Simulation summary

r²SCAN gives ThAsSe (space group P4/nmm) a states at the Fermi level of 0.32 per eV per atom. r²SCAN gives YBi2WO8 (space group Cmmm) a states at Fermi level with spin-orbit coupling of 0.29 per eV per atom. r²SCAN predicts that YPt4CuAl2 (space group R-3m) has a states at the Fermi level of 0.42 per eV per atom. HSE06 gives cubic ZnNiCr4Se8 (space group F-43m, #216) a calculated least direct gap of 1.28 eV. r²SCAN+U gives NiSbF5 (space group P-1) an energy of formation of -2.3 eV/atom. r²SCAN+rVV10 gives orthorhombic K3TaTe2S2 (space group Fmm2, #42) an energy of formation of -1.2 eV/atom. r²SCAN gives cubic ZrCoIrGa (space group F-43m, #216) an elastic constant (C11) of 252 GPa, an elastic constant (C12) of 156 GPa and an elastic constant (C44) of 88.6 GPa. r²SCAN predicts that cubic Ba2PdNbO6 (space group Fm-3m, #225) has a mean spins with what they induce (Pd) of 0.95 μB. r²SCAN gives monoclinic Li3Ag2NpS6 (space group C2/m, #12) a states at Fermi level with spin-orbit coupling of 0.27 per eV per atom. r²SCAN+rVV10 predicts that Sc6GaTe5 (space group C2/m) has an electrons per atom (filled shells, Te 5s) of 1.7, a band centre from the Fermi level (filled shells, Te 5s) of -12.66 eV, an electrons per atom (filled shells, Te 5p) of 4.7 and a band centre from the Fermi level (filled shells, Te 5p) of -4.30 eV. r²SCAN+U+rVV10 gives cubic Cs2RbFeCl6 (space group Fm-3m, #225) a mean Bader basin volume (Cs) of 41.2 Å³, a mean Bader basin volume (Rb) of 24.8 Å³, a mean Bader basin volume (Fe) of 9.0 Å³ and a mean Bader basin volume (Cl) of 33.6 Å³. r²SCAN gives monoclinic GaTaO4 (space group C2/m, #12) an electron density of states mass of 2.0 m_e, an effective density of conduction states at 300 K of 7.2e+19 per cm³, a distance to the next conduction band of 0.18 eV, a hole mass of 11 m_e, a hole density of states mass of 18 m_e and an effective density of valence states at 300 K of 1.9e+21 per cm³. r²SCAN+rVV10 gives monoclinic SF6 (space group C2/m, #12) an electron mass (at 27° from a) of 1.2 m_e, an electron mass (at 27° from the normal to the ab plane) of 1.2 m_e and an electron mass (along b) of 1.3 m_e. r²SCAN gives orthorhombic Zr3GeN (space group Cmcm, #63) a unscreened plasma energy of free electrons of 3.25 eV, a least unscreened plasma energy over polarisations of 2.24 eV, a lowest plasmon of 17.97 eV, a sunlight absorbed by an opaque piece of 47 %, a daylight through a 10 nm film of 28 % and a width of hyperbolic range of 0.00 eV. r²SCAN predicts that tetragonal Sc4Co3Cu (space group P4/mmm, #123) has a shear modulus of 55.8 GPa, a Young's modulus of 141 GPa, a Poisson ratio of 0.26, a density of 5.47 g/cm³, a hydrostatic bulk modulus of 98.6 GPa and a universal anisotropy index of 0.02. r²SCAN predicts that tetragonal Fe2CoPt4Cu (space group P4mm, #99) has an electrons per atom (filled shells, Fe 3d) of 6.5, a band centre from the Fermi level (filled shells, Fe 3d) of -3.32 eV, an electrons per atom (filled shells, Co 3d) of 7.6, a band centre from the Fermi level (filled shells, Co 3d) of -2.68 eV, an electrons per atom (filled shells, Pt 5d) of 9.1 and a band centre from the Fermi level (filled shells, Pt 5d) of -3.63 eV.